DFT results

| Crystal | Space group | Case | Theory | Remark | Result |
|---|---|---|---|---|---|
| In-Ga-O in the amorphous phase (In:Ga at. ratio 1:5) | - | O atom (bonded to 1 In and 2 Ga at 1.86 to 2.15 Å), defect-free, melt-quenched sample 1 | r²SCAN | such values missed their lab check; a learned potential made the glass | ¹⁷O quadrupole coupling constant (C_Q) 6.69 MHz; EFG asymmetry parameter η 0.34 |
| α-alumina | R-3c, no. 167 | missing Al atom, most stable geometry for each charge state | HSE | the supercell may bias an open shell's anisotropy; not checked against measurements | strain derivative of the defect formation energy, dE_f/dε, for biaxial tension in the (001) plane, q = -1, EF at the VBM -155 meV/%; strain derivative of the defect formation energy for uniaxial stress along [100] (tensile strain positive), charge state -1, EF at the VBM, minimum over defect orientations -68 meV/%; strain coefficient of the formation energy (tension positive) for uniaxial loading along [100] with free lateral relaxation, most positive over orientations, charge -1, Fermi level at EV -40 meV/% |
| GaN, layered hexagonal, buckling suppressed by constraint, Lu dopant on 16.7% of cation sites | - | epitaxial constraint: wurtzite-phase (0001), biaxial strain +2%, single quasirandom configuration, Ga₄₀Lu₈N₄₈ | r²SCAN | not checked against measurements | a-axis lattice parameter 3.338 angstrom; lattice parameter c 4.890 angstrom |
| In-Zn-O in the amorphous phase (In:Zn at. ratio 1:1) | - | O atom (bonded to 4 Zn; to 1 In and 3 Zn without the defect; 2.85 Å from the defect) at interstitial H (charge -1; as a hydroxyl; nearest metals Zn at 2.4 Å, Zn at 2.6 Å, Zn at 2.7 Å, Zn at 2.7 Å and Zn at 2.9 Å) | r²SCAN | not checked against measurements; a learned potential made the glass; it may ionize in a larger cell; metals trap two of the electrons, and in HSE06 such forms are almost never as stable as charge +1; includes a lasting rearrangement of the glass; without the cell's charged background, about 0.2 eV higher per unit of positive charge; with the core hole its sign may differ | initial-state oxygen 1s core-electron binding energy minus its mean value in the film without defects -0.03 eV; initial-state ΔBE(O 1s) vs. the same atom without the defect -0.10 eV |
| CCHCHCHCCHO adsorbed on Ir(211) | - | - | rev-vdW-DF2 | this method missed its lab check | E_f [CH₄(g)/H₂O(g)/H₂(g) reference] 5.57 eV |
| bare monoclinic HfO2(-111) | - | S atom (in SH; bonded to H, and to Hf of the surface) of reacted H2S (split into SH (on Hf) and H (on O)), coverage 0.76 per nm² | PBEsol ΔSCF on r2SCAN+rVV10 geometries | its lab check passed, but had no case like this; other products may be lower | EB(S 2p3/2) (adsorbate-free surface E_vac = 0, calibrated to one experimental line) 166.85 eV |
| cubic diamond (carbon) | - | interstitial C, most stable geometry for each charge state | HSE | the spin is unsure | formation energy change ΔE_form of the defect in charge state 0 for a -1.5% hydrostatic change in cell volume 468 meV; formation energy change ΔE_form of the defect in charge state 0 for a +1.5% hydrostatic change in cell volume -456 meV; strain-induced change in formation energy of the defect in charge state 0, most favourable orientation, (001) biaxial strain of -2% 384 meV; strain-induced change in formation energy of the defect in charge state 0, most favourable orientation, (001) biaxial strain of +2% -1459 meV; E_form(ε = -1%) − E_form(ε = 0), uniaxial σ ∥ [110], q = 0, lowest-energy orientation 93 meV; E_form(ε = +1%) − E_form(ε = 0), uniaxial σ ∥ [110], q = 0, lowest-energy orientation -360 meV |
| amorphous InGaZnO₄ (a-InGaZnO₄) | - | O atom (neighbours In at 2.07 Å (which has 5 O), In at 2.14 Å (6 O), In at 2.17 Å (6 O)), melt-quench model no. 8, without defects, 1 eV smearing, energy calibration from the experimental ZnO peak position | LAK with a full core hole on r2SCAN geometries | not checked against measurements; a learned potential made the glass | X-ray absorption cross-section σ at O K-edge peak 1 of 2 1.00 Mb; σ_abs at O K-edge peak 2 of 2 0.77 Mb |
| O solute at the (11-23)[1-100] symmetrical tilt grain boundary in hcp Ru | - | most stable site, solute coverage of 1 atom per 0.83 nm² | r²SCAN | - | shortest O-Ru distance from the solute 2.00 angstrom; Bader charge on the O solute atom -1.00 e; Voronoi volume of the O solute 10.4 Å³ |
| SiO₂(101) (α-cristobalite, 4.9 single silanols/nm²) | - | band of the skeletal bend at CH bonded to two C and Hf (the lower in wavenumber of 2 such; 2 modes per cell) at the reacting site before the step O-Hf(C5H5)(NMe2)2* → O-HfH(C5H5)(NMe2)* + MeN=CH2 (earlier: HfCp(NMe2)3 binds at O-H and loses NMe2 as HNMe2), cell covering 1.6 square nanometres | r2SCAN+rVV10 | not checked against measurements | infrared intensity per cell for polarization perpendicular to the surface 1.1 km/mol |
| a-In–Ga–Zn–O with cation ratio In:Ga:Zn = 1:3:2 | - | O atom (bonded to 2 In and 1 Zn; 2.85 Å from the defect) at an O vacancy holding two H (charge +2; as one H on metal and a hydroxyl; the missing O was bonded to 2 Ga and 1 Zn; nearest metals Ga at 1.9 Å, Ga at 2.0 Å, Zn at 2.9 Å, Ga at 3.3 Å and Ga at 3.3 Å) | r²SCAN | not checked against measurements; a learned potential made the glass; without the cell's charged background, about 0.2 eV higher per unit of positive charge; with the core hole its sign may differ | initial-state oxygen 1s core-electron binding energy minus its mean value in the film without defects 0.23 eV; initial-state ΔBE(O 1s) vs. the same atom without the defect 0.53 eV |
| free-standing pristine h-BN monolayer with one Cr adatom | - | at its landing site | r2SCAN+rVV10 | - | Bader effective charge of Cr, positive for electron loss 0.10 e; Hirshfeld moment on Cr 5.64 μB; total spin magnetic moment 6 μB; shortest Cr–N distance d_min 2.62 angstrom |
| a-In–Ga–Zn–O with cation ratio In:Ga:Zn = 4:2:3 | - | O atom (bonded to 1 In and 2 Zn; 3.48 Å from the defect) at an O vacancy (charge 0; the missing O was bonded to 3 In; nearest metals In at 1.6 Å, In at 2.0 Å, In at 2.2 Å, Ga at 3.0 Å and Zn at 3.2 Å) | r²SCAN | such values missed their lab check; a learned potential made the glass | ¹⁷O quadrupole coupling constant (C_Q) 4.50 MHz; EFG asymmetry parameter η 0.36 |
| Pt(CH3C(O)CHC(CH2)O)(acac) adsorbed on Si-terminated PtSi(011) (axes b < a < c) | - | acac: acetylacetonate | rev-vdW-DF2 | - | r_max(C–O), adsorbate-internal bonds 1.35 angstrom |
| 1T-HfS₂-monolayer-supported Ag2 cluster | - | lowest-energy 3D or upright configuration | r2SCAN+rVV10 | - | smallest Ag-Ag separation within the cluster 2.57 angstrom; shortest bond length to surface S 2.70 angstrom; qB(cluster) 0.19 e; μ_spin(cluster), Hirshfeld 0.2 μB; binding energy of the cluster to the surface, relative to the free cluster in the same frozen geometry (positive if bound) 0.91 eV |
| tetragonal lead titanate | P4mm, no. 99 | Al on the Pb site, under the most favourable growth conditions for the dopant, Δμ_Al = -4.23 eV and Δμ_Pb = 0 eV relative to the elemental phases | r2SCAN with HSE06 band edges | not checked against measurements | formation energy at the VBM for charge state +1 0.10 eV; formation energy at the VBM for charge state 0 2.98 eV; defect formation energy E^f for a mid-gap Fermi level 1.63 eV |
| reaction C₅H₁₀NO₂⁺(aq) ⇌ C₅H₉NO₂(aq) + H⁺(aq) | - | ligand, in any protonation state: L-prolinate | DLPNO-CCSD(T)/CBS//B3LYP-D4 plus ωB97M-V/SMD solvation with no outer waters and a literature proton hydration energy | the same calculation in ωB97M-V/SMD missed its lab check; the method's mean absolute error on like measurements is 3.2 log units | acid dissociation exponent at 25 °C 2.4 |
| OH⁻-mediated Ge–O bond scission in the GeO₂ model cluster Ge(OH)F₂-OGe(OH)₃ in water | - | associative pathway, 3 additional explicit waters, etchant concentration 1 mol/L | r2SCAN-D4/SMD//B3LYP-D4 | this method missed its lab check | free energy of the pre-reaction complex with respect to the isolated reactants at 25 °C -50.9 kJ/mol; relative Gibbs energy of intermediate 1 (adduct, 25 °C, separated reactants = 0) -25.8 kJ/mol; ΔG(separated reactants → adduct Int2) at 25 °C -45.2 kJ/mol; Int3 adduct free energy vs. free reactants (25 °C) -110.1 kJ/mol; G(TS4) − G(separated reactants) for Ge–O bond formation at 25 °C -69.7 kJ/mol; ΔG for forming the fourth intermediate, an adduct, from the isolated reactants at 25 °C -84.5 kJ/mol |
| freestanding (100)-oriented rutile TiO₂ (P42/mnm) film 6 cation layers thick | - | without adsorbed species | r2SCAN+rVV10 | not checked against measurements; the k-mesh can miss a band edge | average ionization potential of the two surfaces 7.89 eV; mean electron affinity of the two faces 5.33 eV; theoretical band gap (counting any surface states) 2.56 eV |
| pristine NiAl (110) facet | - | C atom (bonded to 3 H and N) of intact adsorbed HNEtMe, surface concentration Γ = 1.08 nm⁻² | RPBE ΔSCF on r2SCAN+rVV10 geometries | its lab check passed, but had no case like this; the hole is probably overscreened in this small cell | BE(C 1s) relative to the Fermi edge with single-line experimental calibration 286.03 eV |
| (001)-(2×1) surface of Ge, clean away from the reaction site | - | reaction H* + H* → H2(g) (recombinative desorption) at the two atoms of one dimer (Ge-H and Sn-H), cell cross-section 2.56 nm² parallel to the surface | transition-state theory on r2SCAN+rVV10 | this method missed its lab check on barriers; the surface rearranged as it relaxed | log₁₀ of the first-order rate constant for barrier crossing at 300 °C, in s⁻¹ 0.3; log₁₀ of the first-order rate constant for barrier crossing at 400 °C, in s⁻¹ 2.3; log₁₀ of the first-order rate constant for barrier crossing at 500 °C, in s⁻¹ 3.8 |
| adlayer of Cp on Si-terminated C54-TiSi2(111) | - | 1.82 nm² of surface per periodic cell | optB88-vdW//rev-vdW-DF2 | not checked against measurements; a forced packing, past saturation | E_form per adsorbate (mean, 6.6 nm⁻², reference states CH₄(g), H₂(g)) 6.84 eV |
| Ge(100) (2×1) surface with two H per dimer, one on each dimer atom | - | reaction Ge-H* + ZnEt2 → Ge-ZnEt* + C2H6 (ligand exchange on a hydrogen-ended surface), cell cross-section 1.28 nm² parallel to the surface | ωB97M-V//r2SCAN+rVV10 | not checked against measurements | adsorption energy of the reactant before it reacts (negative values mean binding) -0.61 eV; E(separated products) − E(separated reactants) -1.26 eV; reaction energy ΔE, separated reactants → adsorbed products (before desorption) -1.53 eV; energy cost of desorbing the gaseous product from the surface 0.27 eV |
| Au (gold) | Fm-3m, no. 225 | impurity-diffusion jump of one tungsten atom into a neighboring gold vacancy, jump vector (0, 0.5, 0.5) in fractional coordinates, jump length 2.92 Å | GGA-PBEsol | not checked against measurements; sensitive to the k-points; not relaxed in its magnetic state; may depend on the cell's size | activation barrier for the jump 1.54 eV |